First-principles data

According to PET-OMat-S (machine-learned potential), ordered Hf0.5Zr0.5As0.5P0.5 (R3m, No. 160) has a lowest q = 0 optical phonon frequency ν_opt (minus sign if imaginary) of 136.7 cm-1.
According to PBEsol, vanadium carbide (V3C2) (Cmcm, No. 63) has a cell volume per atom of 9.6 Å³ per atom.